Q: What does r2SCAN meta-GGA give for Fe6InGe (iron indium germanide) [P4/mmm]?
A: The ΔEf is 0.0 eV atom⁻¹.

Q: What does PBEsol+D3 give for NaSeO4 [P-1] (remark: doubtful: it includes the strain energy of another functional's geometry)?
A: The ΔEf is -0.7 eV atom⁻¹.

Q: What does HSE06 hybrid DFT give for cobalt digermanide [P42/mnm]?
A: The ΔEf is 0.1 eV atom⁻¹.

Task: estimate the HSE06 hybrid DFT result for CaZrN2 [I41/amd] (remark: doubtful: it includes the strain energy of another functional's geometry).
Answer: ΔEf -1.5 eV atom⁻¹

Q: What does RPA@r2SCAN give for YPt2Ge2 (yttrium platinum germanide) [I4/mmm]?
A: The ΔEf is -0.8 eV atom⁻¹.

Q: What does MACE-MPA-0 (machine-learned potential) give for VWB4 (vanadium tungsten boride) [Pmma]?
A: The ΔEf is -0.4 eV atom⁻¹.

Task: estimate the DFT (PBEsol) result for TiMnIr6 intermetallic [P-6m2].
Answer: ΔEf -0.4 eV atom⁻¹

Q: What does MACE-MPA-0 (machine-learned potential) give for Rh3Co13 intermetallic [Cmm2]?
A: The ΔEf is 0.0 eV atom⁻¹.

Q: What does DFT (PBEsol) give for Ti2Co4ZnAl intermetallic [P4/mmm]?
A: The ΔEf is -0.5 eV atom⁻¹.

Q: What does SevenNet-0 (machine-learned potential) give for Zr7Mo intermetallic [P4/mmm]?
A: The ΔEf is 0.0 eV atom⁻¹.

Q: What does TM give for Sc4PtAu2Ga [R-3m] (remark: doubtful: it includes the strain energy of another functional's geometry)?
A: The ΔEf is -0.8 eV atom⁻¹.

Q: What does HSE06 hybrid DFT give for Ag2InAsTe4 [I-4]?
A: The ΔEf is -0.2 eV atom⁻¹.